Computed values

* tetragonal Ag₂F₈RhSr (I4̄m2): r²SCAN (remark: doubtful) average DOS within approximately ±0.4 eV of the Fermi level 0.369 states/eV per atom
* Ga8NAs4Sb3 (R3m): r²SCAN average DOS within approximately ±0.4 eV of the Fermi level 0.072 states/eV per atom